DFT results

1. AlYSi(110) slab (Cmcm), film thickness 11.2 Å: DFT-LDA density of states within about 0.2 eV of the Fermi level 0.455 states/eV per atom
2. PtSeTe (P3m1), Cl_Se defect, 1/9 substitution: GGA-PBE density of states within about 0.4 eV of the Fermi level 0.343 states/eV per atom